Computed values

monoclinic gallium sesquioxide, silver substitutional on gallium, on the Ga site with 6 O neighbours at a mean 2.00 Å, net spin 1 μB at charge -1 and 0 μB at charge -2 | HISS (remark: such values missed their lab check) | E_rel (q = -1, from the q = -2 geometry): 1.41 eV | Huang–Rhys factor in charge state -1, starting from the geometry of charge state -2: 41 | effective harmonic phonon energy of the q = -1 potential energy curve in the -1/-2 configuration coordinate diagram: 30 meV | E_rel (q = -2, from the q = -1 geometry): 1.41 eV | Huang–Rhys factor in charge state -2, starting from the geometry of charge state -1: 46 | effective harmonic phonon energy of the q = -2 potential energy curve in the -1/-2 configuration coordinate diagram: 27 meV
surface reaction CH3C(C)C(CH3)CHO* + O* ⟶ CH3C(C)C(CH3)CO* + OH* on the Ru(10-15) slab | harmonic transition-state theory on rev-vdW-DF2 (remark: this method missed its lab check on barriers) | log10 of the forward rate constant in s⁻¹ at 200 °C, per site at unit coverages: -5.8 | log10 of the forward rate constant in s⁻¹ at 300 °C, per site at unit coverages: -2.5 | log10 of the forward rate constant in s⁻¹ at 400 °C, per site at unit coverages: -0.1 | log10 of the reverse rate constant in s⁻¹ at 300 °C, per site at unit coverages: -3.3
hydrogen transfer from adsorbed Ta(NH2)F5 to the N-terminated ε-TaN(10-11) surface to form adsorbed Ta(NH)F5 | RPBE//rev-vdW-DF2 (remark: this method puts whole depositions too far uphill; a bond is so stretched that an adsorbate may be little more than its pieces) | ΔrE for separately adsorbed species: -1.29 eV
MeSO3H adsorbed on Si(100)-(2×1), with one H on each dimer atom, coverage 0.85 per nm², intact | r2SCAN+rVV10 | shortest adsorbate-surface H···H contact (non-bonded): 1.67 Å | largest Δd(S-O) on adsorption: 0.014 Å | largest Δd(O-H) on adsorption: 0.012 Å
the gas-phase ion-pair formation e⁻ + IrOCl3 → IrOCl2⁺ + Cl⁻ + e⁻ | ωB97M-V//ωB97X-D3(BJ) (remark: not checked against measurements) | Eth (thermochemical, 0 K): 8.23 eV
gas-phase EI fragmentation SiH3Br + e⁻ → [SiH3]⁺ + Br + 2e⁻ | PBE0-D3(BJ)//ωB97X-D3(BJ) (remark: not checked against measurements) | Eth (thermochemical, 0 K): 12.08 eV
SiO2/Si(001) interface (model 2), Si dangling bond (backed by three Si, a model of the Pb1 centre) near the interface, 1.1 Å into the Si from interface 2 | HSE (remark: one site in one model) | total spin magnetisation in charge state 0: 1 μ_B | shortest bond length of the Si atom, to Si, charge state 0: 2.329 Å | IAO-based partial atomic charge on Si at total charge 0: -0.10 e | largest atomic Hirshfeld spin population, on Si, charge state 0: 0.57 μ_B
amorphous SiO2 with 4.1 OH/nm², octylphosphonic acid adsorbed, 2.90 nm² cell | r2SCAN+rVV10 (remark: one patch of a glass that a learned potential made; the slab has a lower form) | dipole moment change per cell upon adsorption (positive end outward = positive): -0.12 e Å | adsorption-energy ZPE correction: 0.10 eV | molar entropy of adsorption (harmonic) at 250 °C and 1 bar: -254 J/(mol K)
lithium–sulfur neutral-atom pair in isolation, lowest electronic state found, spin-unrestricted | scalar-relativistic r2SCAN | ⟨S**2⟩ at r = 0.25 Å: 0.75 | ⟨S**2⟩ at r = 0.3 Å: 0.75 | ⟨S**2⟩ at r = 0.35 Å: 0.75 | ⟨S**2⟩ at r = 0.4 Å: 0.75 | ⟨S**2⟩ at r = 0.45 Å: 0.76 | ⟨S**2⟩ at r = 0.5 Å: 0.76
a free-standing (100) film of 6 cation layers cut from polar orthorhombic (Pca21) ZrO2, polar axis c, 1×2 cell, bare, doped with 1 Sr for Zr and 1 O vacancy per 51 Å² cell, dopants in the second cation layer | r2SCAN on r2SCAN+rVV10 geometries (remark: the same calculation in r2SCAN+rVV10 missed its lab check; includes a move of the O vacancy to the surface; the doped film is only metastable with the dopants in the middle) | segregation energy from the film's middle (negative if favorable): -0.584 eV per Sr
β-trisilicon tetranitride, oxygen substitutional on nitrogen neighboring a nitrogen vacancy, charge +1, spin 1/2, on the N site with 3 Si at a mean 1.73 Å and the N site with 3 Si at a mean 1.74 Å, about Cs symmetry, nucleus: Si with 3 N at 1.72 to 1.75 Å, 2.71 Å from the atom with the most spin | HSE (remark: this charge is never the stable one) | site spin magnetisation (Voronoi-cell integration): 0.171 electrons | integrated s spin density inside the atomic PAW sphere: 0.027 electrons | net p-electron spin within the atom's projector augmented-wave sphere: 0.051 electrons | d-orbital spin population in the atom's PAW sphere: 0.009 electrons
carbon (C) in Fd-3m, no. 227, under a constant hydrostatic tension of 2 GPa, in shear on (111) along [11-2], other stresses relaxed, stress and strain counted from the hydrostatic state | RPBE (remark: not checked against measurements) | ideal shear strength (first maximum of the true stress): 88.3 GPa | engineering shear strain γ at the ideal shear strength: 30.2 %
F_O defect in a-In-Ga-Zn-O with a cation ratio of In:Ga:Zn = 1:1:2, at an O site originally bonded to In at 2.04 Å, Zn at 2.07 Å, Zn at 2.10 Å, In at 2.17 Å | HISS (remark: a learned potential made the glass; not checked against measurements; one site in one model) | (+/-) thermodynamic transition level below the conduction band edge: 0.16 eV
sodium–gold neutral-atom pair in isolation, lowest electronic state found, head-on collision, by centre-of-mass energy | scalar-relativistic r2SCAN (remark: not checked against measurements) | turning-point distance for a collision energy of 1000 eV: 0.544 Å | turning-point distance for a collision energy of 3000 eV: 0.3737 Å
gas-phase silylation Ru(CH3)Cp(CO)2 + Si2H6 → Ru(SiH3)Cp(CO)2 + SiH3CH3 | r2SCAN-D4//ωB97X-D3(BJ) (remark: not checked against measurements; part of the path wasn't followed, so the barrier may be higher) | singlet TS enthalpy relative to isolated reactants (T = 298 K): 134.7 kJ mol⁻¹
fcc Rh(100) after random deposition of 4.3 O atoms per nm² and a subsequent anneal, mean of 2 samples, 116 Å² surface cell | LAK + Boltzmann transport (remark: the same calculation in r2SCAN missed its lab check; the samples are probably one ordered structure) | degree of diffuse electron scattering, 1 - p (0 when purely specular): 0.996 | surface-scattering contribution to the resistivity–thickness product per surface, thick-film limit: 6.57 μΩ cm nm